triclinic Ba(AsF6)F (space group No. 2) by r2SCAN -> elastic constant (C11) 75.0 GPa, elastic constant (C12) 17.6 GPa, elastic constant (C13) 12.2 GPa, elastic constant (C22) 59.8 GPa, elastic constant (C23) 22.6 GPa, elastic constant (C33) 46.8 GPa